Q: What does r2SCAN give for PtCo2 in C2/m, #12?
A: The density is 13.7 g/cm³.

Q: What does r2SCAN give for Ta4SiSe8 in F-43m, #216?
A: The density is 8.17 g/cm³.

Q: What does r2SCAN give for ZnAu3Ca2Ge4 in P-4m2, #115?
A: The density is 8.51 g/cm³.

Q: What does r2SCAN give for ZnPtTi in P-3m1, #164?
A: The density is 11.2 g/cm³.